Simulation summary

Compound	Space group	Case	Theory	Work function [eV]	experiment
Ti3WB4	Pm	(100) surface, ending in B over Ti and W	DFT (r2SCAN)	3.5	-
beta-FeB (100) surface	Pnma	top layer Fe, then B	DFT (r2SCAN)	3.8	FeB (Pnma): work function = 3.6 eV
Mg₃Mo₂Al₁₈ (100) surface	Fd3̄m	top layer 2 Al, then 4 Al (out of MgAl₄) and 2 Al	DFT (r2SCAN)	4.6	-
Zr₃Pd₂PtIn₃ (101̄0) surface	P6̄2m	top layer In, then Pd	DFT (r2SCAN)	4.5	-
La₄PtAu₃ (010) surface	Pmm2	top layer La₂Au₂, then La₂PtAu	DFT (r2SCAN)	3.0	-
La2InBi5	Cmmm	(010) surface, ending in La over 2 Bi	r2SCAN+rVV10	3.6	-
zeta-Cu₁₀Sn₃ (0001) surface	P6₃/m	top layer CuSn₃, then 4 Cu	DFT (r2SCAN)	4.8	-
LaRu₂Si₂ (001) surface	I4/mmm	top layer La, then Si	DFT (r2SCAN)	2.1	-